At the DFT (r2SCAN) level, tetragonal Ba2Ag3In4Ga [P-4m2] shows a CIELAB lightness of 81, an a* of 4, a colour coordinate b* of 10 and a CIELAB chroma C* of 11. At the DFT (r2SCAN) level, rhombohedral Zr2Co3Ge [R-3m] shows a CIELAB lightness of 80, an a* of 0.00, a colour coordinate b* of -3 and a CIELAB chroma C* of 3. At the DFT (r2SCAN) level, CaPdZn2 [Cmcm] shows a CIELAB lightness of 88, an a* of -2, a colour coordinate b* of 8 and a CIELAB chroma C* of 8. According to DFT (r2SCAN), Y2Pt4InSi3 [P-4m2] has a CIELAB lightness of 72, an a* of 6, a colour coordinate b* of 2 and a CIELAB chroma C* of 7. At the DFT (r2SCAN) level, CaPd4Ag2 [I4/mmm] shows a CIELAB lightness of 75, an a* of 1, a colour coordinate b* of 4 and a CIELAB chroma C* of 4. According to DFT (r2SCAN), orthorhombic Sc2Pt5Au [Pbam] has a CIELAB lightness of 84, an a* of 0.00, a colour coordinate b* of -3 and a CIELAB chroma C* of 3. At the DFT (r2SCAN) level, cubic CuNi5Te8 [F-43m] shows a CIELAB lightness of 79, an a* of 0.00, a colour coordinate b* of 5 and a CIELAB chroma C* of 5. According to DFT (r2SCAN), tetragonal ZrFePt2 [I4/mmm] has a CIELAB lightness of 79, an a* of 2, a colour coordinate b* of 1 and a CIELAB chroma C* of 2. At the DFT (r2SCAN) level, hexagonal InTiSe2 [P-6m2] shows a CIELAB lightness of 72, an a* of -4, a colour coordinate b* of 20 and a CIELAB chroma C* of 21. According to DFT (r2SCAN), tetragonal CaCuAl3 [I4mm] has a CIELAB lightness of 80, an a* of 1, a colour coordinate b* of 1 and a CIELAB chroma C* of 1. At the DFT (r2SCAN) level, YAg8Al4 [I4/mmm] shows a CIELAB lightness of 80, an a* of 6, a colour coordinate b* of 3 and a CIELAB chroma C* of 7. At the DFT (r2SCAN) level, MgNb2Rh3 [P4/mmm] shows a CIELAB lightness of 82, an a* of 0.00, a colour coordinate b* of 6 and a CIELAB chroma C* of 6. According to DFT (r2SCAN), cubic Sc2Rh2O7 [Fd-3m] has a CIELAB lightness of 53, an a* of -1, a colour coordinate b* of -6 and a CIELAB chroma C* of 6. At the DFT (r2SCAN) level, tetragonal SrPdZnGa2 [I-4m2] shows a CIELAB lightness of 83, an a* of -3, a colour coordinate b* of 7 and a CIELAB chroma C* of 8. At the DFT (r2SCAN) level, orthorhombic SrIn3Ga2 [Immm] shows a CIELAB lightness of 85, an a* of 0.00, a colour coordinate b* of -2 and a CIELAB chroma C* of 2. According to DFT (r2SCAN), hexagonal Hf3Zr3CoAs2 [P-62m] has a CIELAB lightness of 77, an a* of 0.00, a colour coordinate b* of 2 and a CIELAB chroma C* of 2. At the DFT (r2SCAN) level, cubic Ba4Mg6F19 [I23] shows a CIELAB lightness of 16, an a* of 6, a colour coordinate b* of 12 and a CIELAB chroma C* of 14. According to DFT (r2SCAN), tetragonal Sr3Cd8Ge4 [I4/mmm] has a CIELAB lightness of 76, an a* of -1, a colour coordinate b* of -4 and a CIELAB chroma C* of 4. According to DFT (r2SCAN), orthorhombic BaAgAl2 [Cmcm] has a CIELAB lightness of 75, an a* of 3, a colour coordinate b* of -1 and a CIELAB chroma C* of 3. According to DFT (r2SCAN), orthorhombic Mg6NiCu5 [Immm] has a CIELAB lightness of 90, an a* of -4, a colour coordinate b* of 0.00 and a CIELAB chroma C* of 4. At the DFT (r2SCAN) level, monoclinic Ca4Ga2Sn5 [P2/m] shows a CIELAB lightness of 86, an a* of 0.00, a colour coordinate b* of 2 and a CIELAB chroma C* of 2. According to DFT (r2SCAN), orthorhombic Sc6Cu5Au [Cmmm] has a CIELAB lightness of 68, an a* of 9, a colour coordinate b* of 13 and a CIELAB chroma C* of 16. At the DFT (r2SCAN) level, MgIrIn [Fddd] shows a CIELAB lightness of 69, an a* of 1, a colour coordinate b* of 1 and a CIELAB chroma C* of 1. At the DFT (r2SCAN) level, orthorhombic Ta6Nb5Au [Immm] shows a CIELAB lightness of 82, an a* of 3, a colour coordinate b* of 7 and a CIELAB chroma C* of 8. At the DFT (r2SCAN) level, tetragonal MoCo2Pt [I-4m2] shows a CIELAB lightness of 83, an a* of -2, a colour coordinate b* of -3 and a CIELAB chroma C* of 3. According to DFT (r2SCAN), antiperovskite Co3GaN has a CIELAB lightness of 74, an a* of 2, a colour coordinate b* of 6 and a CIELAB chroma C* of 6. According to DFT (r2SCAN), orthorhombic Pd6TeSe [Amm2] has a CIELAB lightness of 77, an a* of 2, a colour coordinate b* of 0.00 and a CIELAB chroma C* of 2. According to DFT (r2SCAN), cubic LiMgPtAl [F-43m] has a CIELAB lightness of 91, an a* of -6, a colour coordinate b* of 36 and a CIELAB chroma C* of 36. At the DFT (r2SCAN) level, tetragonal Au2NbAl [P4/mmm] shows a CIELAB lightness of 76, an a* of 0.00, a colour coordinate b* of -6 and a CIELAB chroma C* of 6. According to DFT (r2SCAN), W7Mo5 [C2/m] has a CIELAB lightness of 80, an a* of 0.00, a colour coordinate b* of 2 and a CIELAB chroma C* of 2. According to DFT (r2SCAN), tetragonal TiPt2Zn [I4/mmm] has a CIELAB lightness of 79, an a* of -2, a colour coordinate b* of 3 and a CIELAB chroma C* of 4. According to DFT (r2SCAN), orthorhombic TcO2F [Imma] has a CIELAB lightness of 82, an a* of -13, a colour coordinate b* of 45 and a CIELAB chroma C* of 47.